crystal  symmetry  functional  shear modulus μ [GPa]  Young's modulus of elasticity [GPa]
GaHfIr2  I4/mmm  GGA-PBEsol  94  250
Ta2CuO6  P21/c  r2SCAN+U  71.2  190
Ga2Mg2TeSeBr4  R3m  r2SCAN+rVV10  14  36
Al2Be2CSe2S  Pmm2  r²SCAN  67  163